Computed values

NH-adsorbed α-cristobalite SiO2 (101) surface, 4.9 single silanol groups/nm², coverage 0.61 per nm², reacted: NH2 (with H from the surface, on O) by RPBE-D3//r2SCAN+rVV10 (remark: the same calculation in r2SCAN+rVV10 missed its lab check; other products may be lower) => E_ads for reactive adsorption from the gas phase (negative if exothermic) -1.96 eV
AgYSi (space group P-62m), r2SCAN-relaxed structure by LAK => ballistic conductance per unit area across the (0001) plane 0.0985 ×10¹⁵ S/m², ballistic conductance per unit area across the (10-10) plane 0.0512 ×10¹⁵ S/m², ballistic conductance per unit area across the (11-20) plane 0.0504 ×10¹⁵ S/m², ballistic conductance per unit area across the (10-11) plane 0.0883 ×10¹⁵ S/m²